Calculated properties

Task: estimate the DFT-r2SCAN result for Y2CoAl4Si2 [I4/mmm].
Answer: formation energy from the elements -0.6 eV atom⁻¹

Q: What does DFT-r2SCAN give for the hafnium cobalt nickel boride Hf$_3$Co$_8$Ni$_{12}$B$_6$ [Fm$\bar{3}$m] (remark: the magnetic order is undecided)?
A: The maximum atomic magnetic moment μ$_{max}$ is 0.97 μB, the μ$_{0M}$ is 0.31 T and the spin polarization ratio at the Fermi energy (absolute value) is 22 %.

Task: estimate the r²SCAN+U result for Na$_2$MnScO$_3$F [P4/nmm].
Answer: formation energy from the elements -2.7 eV atom⁻¹

Q: What does DFT-r2SCAN give for PtBe$_2$ intermetallic [P4/nmm]?
A: The mass density is 11.30 g cm⁻³, the cohesive energy of the solid is 4.95 eV atom⁻¹ and the total DOS at the Fermi energy is 0.195 per eV per atom.

Q: What does r²SCAN+U give for HgNiF5 [C2/m]?
A: The maximum atomic magnetic moment μ$_{max}$ is 0.92 μB, the μ$_{0M}$ is 0.00 T and the E(lowest non-FM order) − E(FM) is -61 meV per magnetic atom.

Task: estimate the DFT-PBE result for Ta$_3$CAs [Cmcm].
Answer: formation energy from the elements -0.5 eV atom⁻¹

Task: estimate the r²SCAN+rVV10 result for the thallium copper selenide TlCu$_4$Se$_3$ [P4/mmm].
Answer: formation energy from the elements -0.2 eV atom⁻¹

Q: What does r²SCAN+U give for the calcium iron oxide Ca$_4$FeO$_5$ [I4/mmm]?
A: The net spin moment is 0.0 μB/atom.